Simulation summary

Compound; Case; Functional; Remark; Gibbs free energy of the second transition state (H transfer) relative to the separated reactants at 25 °C [kJ/mol]; Gibbs energy of the third activated complex (breaking of the Si-O bond and transfer of H) minus that of the separated reactants at 25 °C [kJ/mol]
the aqueous cleavage of the Si-O bond of Si(CH3)2(OH)-OSi(OH)3 (a cluster model of a low-k organosilicate) by HF with H3PO4; 3 further explicit waters, etchant at 1 mol/L, its parts already together, associative path; ωB97M-V/SMD//B3LYP-D4; "this method missed its lab check; in ωB97M-V/SMD it lies below a neighboring minimum, so is no barrier from that side"; 70.3; 71.0